Simulation summary

Formula & Space group & Method & ΔH$_{f}$ [eV/atom] & expt. \\
\hline
Ba$_{8}$Lu$_{3}$HfTa$_{4}$O$_{24}$ & Pm$\bar{3}$m, #221 & r2SCAN & -3.46 & - \\
wurtzite lithium bromide & P6$_{3}$mc, #186 & r2SCAN+rVV10 & -1.72 & LiBr (cubic, Fm-3m): formation enthalpy = -350 kJ/mol \\
AlMoO$_{4}$ (aluminum molybdenum oxide) & C2/m, #12 & r2SCAN & -2.61 & - \\
InTa4Se8 & R3m & r2SCAN & -0.88 & - \\
intermetallic Zr$_{3}$Ti$_{3}$Pd$_{16}$Al$_{7}$ & P4/mmm, #123 & r2SCAN & -0.80 & - \\
W$_{5}$Re$_{2}$O$_{22}$ (tungsten rhenium oxide) & Cmc2$_{1}$, #36 & r2SCAN+U+rVV10 & -2.00 & - \\
Na3PtO4 & P2/c & r2SCANh & -1.26 & - \\
Hf$_{5}$Mo$_{3}$O$_{19}$ (hafnium molybdenum oxide) & P$\bar{1}$, #2 & r2SCAN & -3.00 & - \\
Bi$_{2}$GaTiVO$_{9}$ & Cm, #8 & r2SCAN+rVV10 & -2.18 & - \\
palladium monogermanide (PdGe) & P4/nmm, #129 & PBEsol & -0.47 & - \\
SrLaMgSbO$_{6}$ & Pc, #7 & r2SCAN & -2.86 & - \\
BaN2Ti & No. 152 & r2SCAN & -1.48 & - \\
LiTaO$_{2}$ (lithium tantalum oxide) & P6$_{3}$/mmc, #194 & HSEsol & -2.56 & - \\
Zn$_{3}$GaS$_{4}$Cl & Cmc2$_{1}$, #36 & r2SCAN+rVV10 & -0.99 & - \\
Li$_{2}$Al$_{2}$VO$_{5}$ (lithium aluminum vanadium oxide) & P2/c, #13 & r2SCAN+U & -2.84 & - \\
Zr32BC24N7 & P4/mmm & r2SCAN & -1.24 & - \\
Mg$_{16}$Sb$_{8}$N$_{23}$H & P1, #1 & r2SCANh & -0.50 & - \\
K$_{2}$Ra$_{2}$BaO$_{4}$ (potassium radium barium oxide) & Cm, #8 & r2SCAN & -2.10 & - \\
CaLu$_{3}$BiSi$_{3}$O$_{13}$ & P$\bar{3}$, #147 & r2SCAN & -3.22 & - \\
GdBiO$_{3}$ (gadolinium bismuth oxide) & R$\bar{3}$, #148 & r2SCAN & -2.45 & - \\
ordered Ge$_{0.5}$Si$_{0.5}$O$_{2}$ & C222$_{1}$, #20 & PBEsol & -2.24 & - \\
Sr$_{2}$GeVO$_{6}$ & I4/mmm, #139 & r2SCAN+U & -2.74 & - \\
K23In(CN2)12 & P1 & B3LYP & -0.50 & - \\
CoMn$_{2}$Rh$_{3}$O$_{8}$ (cobalt manganese rhodium oxide) & R$\bar{3}$m, #166 & r2SCAN & -1.32 & - \\
HfTiSiS$_{2}$ & P4/nmm, #129 & r2SCAN & -1.36 & - \\
AlP$_{2}$O$_{6}$NH$_{3}$F & P3, #143 & r2SCAN & -2.07 & - \\
FeCrO(PO$_{4}$) & C2/c, #15 & r2SCAN+U & -2.27 & - \\
GeMoO$_{4}$ & Cmmm, #65 & r2SCAN+U & -1.96 & - \\
caesium permanganate (CsMnO$_{4}$) & Pnma, #62 & r2SCAN+rVV10 & -1.64 & - \\
CaCdZn$_{2}$F$_{8}$ (calcium cadmium zinc fluoride) & I$\bar{4}$, #82 & r2SCAN & -2.97 & - \\
CaMgTiO$_{4}$ (calcium magnesium titanium oxide) & Pnma, #62 & r2SCAN & -3.24 & - \\
ZnGaIO6 & P321 & r2SCAN+rVV10 & -1.18 & - \\